Calculated properties

We ran TASK on RhIn3 (P42/mnm) (at 8 GPa) and found that its density of states within about 0.4 eV of the Fermi energy is 0.218 states/eV per atom.
We ran PBEsol on orthorhombic IrMnLaP₂ (No. 22) and found that its density of states within about 0.4 eV of the Fermi energy is 0.626 states/eV per atom.
When hexagonal MnP₂ (manganese diphosphide) (No. 191) is calculated with HSE06 (remark: not the ground state), the density of states within about 0.4 eV of the Fermi energy is 0.476 states/eV per atom and the largest atomic spin magnetic moment is 4.062 Bohr magnetons.
When In3Bi3Se7S (R3m) (+2.25% biaxial strain in the (11-20) plane) is calculated with r2SCAN, the density of states within about 0.4 eV of the Fermi energy is 0.241 states/eV per atom.